Calculated properties

Co3Be2Si in Immm was studied in r²SCAN, where its magnetic moment per atom equals 0.00 Bohr magnetons per atom.

Ag2AlTe2I in I-4m2 was studied in r2SCANh, where its magnetic moment per atom equals 0.00 Bohr magnetons per atom.

Sr2GaNbO6 in I4/m was studied in r²SCAN, where its magnetic moment per atom equals 0.00 Bohr magnetons per atom.

As measured, Sr2FeReO6 (double perovskite, I4/m) has a saturation moment per atom of 0.27 μB. double perovskite Sr2FeReO6 in Fm-3m was studied in r2SCAN+U, where its magnetic moment per atom equals 0.30 Bohr magnetons per atom.

Within r2SCAN+U, Sr2FeTaO6 in P21/c is found to have a magnetic moment per atom of 0.00 Bohr magnetons per atom.

Within r²SCAN, NiO in Fm-3m is found to have a magnetic moment per atom of 0.00 Bohr magnetons per atom.

ZnTlAs in P63/mmc was studied in r2SCAN+rVV10, where its magnetic moment per atom equals 0.00 Bohr magnetons per atom.

Hg2Ge2B4O11 in C2 was studied in GGA-PBE, where its magnetic moment per atom equals 0.00 Bohr magnetons per atom.

Within GGA-PBE, EuRe2B6 in Immm is found to have a magnetic moment per atom of 0.71 Bohr magnetons per atom.

MnCu2Zn in P4/mmm was studied in r²SCAN, where its magnetic moment per atom equals 0.00 Bohr magnetons per atom.

Within r2SCAN+U, Mn2Sb2O5 in C2 is found to have a magnetic moment per atom of 0.00 Bohr magnetons per atom.

BaLaTe2 in P63/mmc was studied in GGA-PBE, where its magnetic moment per atom equals 0.00 Bohr magnetons per atom.

La2SbI2 in P-3m1 was studied in r2SCAN+rVV10, where its magnetic moment per atom equals 0.00 Bohr magnetons per atom.

Within r²SCAN, YPdSn in Pnma is found to have a magnetic moment per atom of 0.00 Bohr magnetons per atom.

LiPt in Fd-3m was studied in GGA-PBE, where its magnetic moment per atom equals 0.00 Bohr magnetons per atom.

Within r²SCAN, K2Zr(PO4)2 in P-3 is found to have a magnetic moment per atom of 0.00 Bohr magnetons per atom.

Ba2FeSbO6 in R-3m was studied in r²SCAN, where its magnetic moment per atom equals 0.00 Bohr magnetons per atom.

Li3Lu2Cl9 in P1 was studied in r2SCAN+rVV10, where its magnetic moment per atom equals 0.00 Bohr magnetons per atom.

Within r2SCANh, Cs2NaMoF6 in Fm-3m is found to have a magnetic moment per atom of 0.00 Bohr magnetons per atom.

Within GGA-PBE, NaMnF4 in P21/c is found to have a magnetic moment per atom of 0.67 Bohr magnetons per atom.

Th2Os in I4/mcm was studied in r²SCAN, where its magnetic moment per atom equals 0.00 Bohr magnetons per atom.

CsK(OH)2·6H2O in Amm2 was studied in r2SCAN+rVV10, where its magnetic moment per atom equals 0.00 Bohr magnetons per atom.

Within r²SCAN, Mn4NiRh2Pd in I4/mmm is found to have a magnetic moment per atom of 2.28 Bohr magnetons per atom.

Within HSE, Ba5Lu2Hf5O18 in P21 is found to have a magnetic moment per atom of 0.00 Bohr magnetons per atom.

Within r2SCAN+rVV10, MgRuSe2 in P-3m1 is found to have a magnetic moment per atom of 0.00 Bohr magnetons per atom.

ZnZrN2 in P63mc was studied in r2SCAN+rVV10, where its magnetic moment per atom equals 0.00 Bohr magnetons per atom.

Within r²SCAN, ZnFe2S4 in I-4 is found to have a magnetic moment per atom of 0.00 Bohr magnetons per atom.

K2Mn2V9O17 in P21/m was studied in r2SCAN+U (remark: the magnetic order is undecided), where its magnetic moment per atom equals 0.23 Bohr magnetons per atom.

HoPdSi in Pnma was studied in GGA-PBE (remark: 4f moments left out), where its magnetic moment per atom equals 0.00 Bohr magnetons per atom.

Within GGA-PBE, TiVC2 in R-3m is found to have a magnetic moment per atom of 0.00 Bohr magnetons per atom.

HT-K2LiAlF6 was studied in r²SCAN, where its magnetic moment per atom equals 0.00 Bohr magnetons per atom.

Y2HfO5 in Cm was studied in HSE, where its magnetic moment per atom equals 0.00 Bohr magnetons per atom.